A surface Ge atom (bonded to 3 Ge, and to Cl of the adsorbate; 0.7 Å below the adsorbate-free surface's top heavy atom) beside intact adsorbed MoO2Cl2 on bare (100)-oriented germanium surface with asymmetric dimers in a primitive (2×2) pattern (adsorption density 0.78 nm⁻²) was studied in r2SCAN+rVV10, where its shortest bond length Ge-Ge equals 2.45 Å, its longest bond length Ge-Ge equals 2.46 Å and its bond length Ge-Cl (to the adsorbate) equals 2.44 Å.